DFT results

crystal	symmetry	system	functional	remark	highest phonon wavenumber at q = 0 (without LO–TO splitting) [cm-1]
CaYSe2	P63/mmc	-	SevenNet-l3i5 (machine-learned potential)	without LO-TO splitting	186
Mg2CdZnO4	Pm, #6	uniaxial [100] strain of +1.6%, laterally clamped	PBEsol	without LO-TO splitting	572
HgCu5	P-62m, #189	-	HISS	without LO-TO splitting	204
Sc2Cu2Al2InSn	Cmmm, #65	-	PBEsol	without LO-TO splitting	316
Al7P4Sb3	R3, #146	-	PBEsol	without LO-TO splitting	416
NbMo5	Cmmm, #65	-	PBEsol	without LO-TO splitting	272
MnFe14Co	Cmmm	-	PET-OMat-S (machine-learned potential)	without LO-TO splitting	312
LiBa2AgP2	P-6m2, #187	-	PBEsol	without LO-TO splitting	370
PdCu2Si	Amm2, #38	-	PET-OMat-S (machine-learned potential)	without LO-TO splitting	334
BaPbScTiO6	F-43m, #216	-	SevenNet-l3i5 (machine-learned potential)	without LO-TO splitting	734
Sr2Pt3AuPb4	P-4m2	-	SevenNet-l3i5 (machine-learned potential)	without LO-TO splitting	150
Cu4CdSnS6	P2/m	-	PBEsol	without LO-TO splitting	287
MgAlInHfO6	R3, #146	-	MACE-MPA-0 (machine-learned potential)	without LO-TO splitting	672
KReF6	Fm-3m, #225	-	SevenNet-0 (machine-learned potential)	without LO-TO splitting	624
ordered Al0.5Ga0.5Se	Cm, #8	-	PET-OMAD-S+D3(BJ) (machine-learned potential)	without LO-TO splitting	396
Bi2TaAsO8	P2/c, #13	-	SevenNet-l3i5+D3(BJ) (machine-learned potential)	without LO-TO splitting	865
Pb2LaNbO6	C2/m, #12	-	PBEsol	without LO-TO splitting	735
W2RuCo2Si4	P3m1, #156	-	PBEsol	without LO-TO splitting	395
LiZrRhGe	F-43m, #216	-	r2SCAN	without LO-TO splitting	402
ErLa2O4Cl	P4/mmm	-	SevenNet-l3i5 (machine-learned potential)	not the ground state; without LO-TO splitting	545
La4Ni3PdO10	P-1, #2	-	PET-OMat-S (machine-learned potential)	without LO-TO splitting	615
MoRuCoAl	Pmmm, #47	-	r2SCAN	without LO-TO splitting	364
Au2CuIn	I-4m2, #119	-	PET-OMAD-S (machine-learned potential)	without LO-TO splitting	153
CuInNiSn2	P3m1, #156	-	MACE-MPA-0 (machine-learned potential)	without LO-TO splitting	150
Cu2HgPbS2Se2	Fmm2	-	SevenNet-0 (machine-learned potential)	without LO-TO splitting	262
Sc2BC2	I4/mmm	+1.5% biaxial strain in the (001) plane	PBEsol	without LO-TO splitting	1327
Na2InAlS4	I-4	-	PBEsol	without LO-TO splitting	443
TiMoCo5Pt	Pmm2, #25	-	PET-OMat-S (machine-learned potential)	without LO-TO splitting	259
WCo4Pt	F-43m	-	HSE06	doubtful: the run may have ended in a false, metastable or unconverged electronic or spin state; without LO-TO splitting	324
Zr3Mo5	Im-3m, #229	-	PBEsol	without LO-TO splitting	234
NbZn2Al	P4/mmm, #123	-	PBEsol	without LO-TO splitting	335
UNi5	F-43m, #216	+3% biaxial strain parallel to (111)	PBEsol	without LO-TO splitting	398